First-principles data

Calculations on intermetallic Ba<sub>2</sub>Pt<sub>3</sub>InGa<sub>4</sub> [P-4m2, #115] with r2SCAN yield a states at the Fermi level per eV per atom of its element (Ba 5d) of 0.62, a states at the Fermi level per eV per atom of its element (Pt 5d) of 0.32, a states at the Fermi level per eV per atom of its element (In 5s) of 0.043, a states at the Fermi level per eV per atom of its element (In 5p) of 0.28, a states at the Fermi level per eV per atom of its element (Ga 4s) of 0.050 and a states at the Fermi level per eV per atom of its element (Ga 4p) of 0.66.
Calculations on C<sub>22</sub>H<sub>30</sub>N<sub>4</sub>O<sub>12</sub>Zn<sub>3</sub> [P-1, #2] with HSE06 yield a calculated least direct gap of 3.24 eV and a calculated band gap with spin-orbit coupling of 3.20 eV.
With r2SCAN, we obtain for LaCuSi (lanthanum copper silicide) [Immm, #71] a unscreened plasma energy of free electrons of 2.20 eV, a least unscreened plasma energy over polarisations of 1.81 eV, a lowest plasmon of 13.22 eV, a sunlight absorbed by an opaque piece of 51 %, a daylight through a 10 nm film of 28 % and a width of hyperbolic range of 0.00 eV.
Calculations on intermetallic Nb<sub>14</sub>PdPt [Cmmm, #65] with r2SCAN yield a plasma frequency of 4.88 eV, a rms Fermi velocity of 4.16 ×10⁵ m/s, a resistivity times mean free path of 9.49 ×10⁻¹⁶ Ω m², a lowest plasma frequency of 4.04 eV, a highest plasma frequency of 5.51 eV and a resistivity times mean free path along best axis of 7.55 ×10⁻¹⁶ Ω m².
With r2SCAN, we obtain for intermetallic LaInAl [Immm, #71] a resistivity times mean free path along worst axis of 31.6 ×10⁻¹⁶ Ω m².
Calculations on RhV2Se4 [C2/m] with r2SCAN yield an energy of formation of -0.8 eV per atom.
Calculations on intermetallic Ca<sub>2</sub>Ir<sub>3</sub>PdSn<sub>4</sub> [P-4m2, #115] with r2SCAN yield a mean Bader charge (Ca) of 1.47 e, a mean Bader charge (Ir) of -1.42 e, a mean Bader charge (Pd) of -0.62 e and a mean Bader charge (Sn) of 0.49 e.
With r2SCAN, we obtain for ordered Ta<sub>1.5</sub>Nb<sub>0.5</sub>Fe [P4/mmm, #123] a states at the Fermi level per eV per atom of its element (Ta 5d) of 0.60, a states at the Fermi level per eV per atom of its element (Nb 4d) of 0.69 and a states at the Fermi level per eV per atom of its element (Fe 3d) of 0.50.
Calculations on SrPoO<sub>3</sub> [P2<sub>1</sub>/c, #14] with r2SCAN yield a field gradient Vzz (Sr) of -4.23 ×10²¹ V/m², a field gradient's asymmetry (Sr) of 0.90, a quadrupole coupling size (Sr) of 31.2 MHz, a highest NQR line (Sr) of 4.84 MHz, a field gradient Vzz (Po) of -62.8 ×10²¹ V/m² and a field gradient's asymmetry (Po) of 0.29.
Calculations on HgTlIBr<sub>2</sub> [P2<sub>1</sub>/m, #11] with r2SCAN+rVV10 yield an energy of formation of -0.6 eV per atom.
With r2SCAN+U+rVV10, we obtain for Rb<sub>2</sub>WCl<sub>6</sub> (rubidium tungsten chloride) [C2/m, #12] a distance to the next valence band of its spin of 0.06 eV.
With r2SCAN, we obtain for intermetallic Ca<sub>4</sub>PdIn<sub>3</sub> [P4/mmm, #123] an energy of formation of -0.6 eV per atom.